Computed values

silicon-I, Au–S complex (AuSi–SSi), charge +1, spin 1, about C3v symmetry, nucleus: S with 3 Si at 2.32 Å and 1 Au at 2.71 Å, part of the defect, 2.71 Å from the atom with the most spin by r2SCAN on HSE06 geometries (remark: the ground state is unsure) → ³³S nuclear quadrupole coupling constant 19.4 MHz, site spin magnetisation (Voronoi-cell integration) 0.020 electrons